Simulation summary

tetragonal RbCsSe (P4_2/mmc) by GGA-PBEsol → hole eff. mass (directional harmonic avg.) 1.822 m₀, shear modulus (VRH average) 5.69 GPa, aggregate Young's modulus Y (VRH) 15.09 GPa, elastic stiffness c11 21.95 GPa, elastic stiffness c12 12.20 GPa
GaPO2S2 (P1) by MS2 → hole eff. mass (directional harmonic avg.) 1.327 m₀
monoclinic LiNa2Se3 (Cm) by r2SCAN+D3(BJ)-ATM → hole eff. mass (directional harmonic avg.) 1.171 m₀
monoclinic ordered Rb0.5K0.5TlAg2Te2 (C2/m) by r2SCAN meta-GGA → hole eff. mass (directional harmonic avg.) 0.437 m₀, shear modulus (VRH average) 14.25 GPa, aggregate Young's modulus Y (VRH) 36.60 GPa, Voigt-Reuss-Hill Poisson ratio ν_VRH 0.284, polycrystalline longitudinal sound velocity 2.712 km s⁻¹
hexagonal TeAsCl (P6_3mc) by r2SCAN+D3(BJ) → hole eff. mass (directional harmonic avg.) 0.753 m₀
GaAlPSb (Pmm2) by TM → hole eff. mass (directional harmonic avg.) 0.198 m₀
triclinic ordered SrSe1.5S1.5 (P1) by r2SCAN meta-GGA → hole eff. mass (directional harmonic avg.) 0.802 m₀, highest Γ-point phonon frequency of the simulation cell 374.2 cm-1, enthalpy of mixing ΔH_mix from the Pc end members SrSe3 and SrS3 1.668 meV/atom
Mg4CdS5 (I-4m2) by r2SCAN meta-GGA (remark: doubtful) → hole eff. mass (directional harmonic avg.) 0.853 m₀
rhombohedral Ru3Ti2P2 (R3m) by r2SCAN meta-GGA → hole eff. mass (directional harmonic avg.) 0.339 m₀
Hf3SnS8 (P2) by r2SCAN meta-GGA → hole eff. mass (directional harmonic avg.) 0.406 m₀, highest Γ-point phonon frequency of the simulation cell 393.1 cm-1, enthalpy of mixing ΔH_mix from the Pbcn end members SnS2 and HfS2 5.248 meV/atom
cubic BiIrZr (F-43m) by DFT-LDA → hole eff. mass (directional harmonic avg.) 0.226 m₀, shear modulus (VRH average) 64.20 GPa, aggregate Young's modulus Y (VRH) 169.5 GPa, elastic stiffness c11 244.0 GPa, elastic stiffness c12 114.0 GPa
MgCaGe2P4 (I-4) by r2SCAN+SOC → hole eff. mass (directional harmonic avg.) 0.400 m₀
Mg6TiO8 (Fm-3m) by MS1 → hole eff. mass (directional harmonic avg.) 2.046 m₀
orthorhombic NbAg3Se2Te2 (Cmm2) by r2SCAN meta-GGA → hole eff. mass (directional harmonic avg.) 0.508 m₀, shear modulus (VRH average) 10.88 GPa, aggregate Young's modulus Y (VRH) 28.09 GPa, Voigt-Reuss-Hill Poisson ratio ν_VRH 0.290, polycrystalline longitudinal sound velocity 2.588 km s⁻¹
monoclinic ordered KBa0.5Sr0.5I3 (C2/m) by DFT-LDA → hole eff. mass (directional harmonic avg.) 1.121 m₀
trigonal SnMgSeO6 (P312) by PBEsol+D3 (remark: doubtful) → hole eff. mass (directional harmonic avg.) 3.436 m₀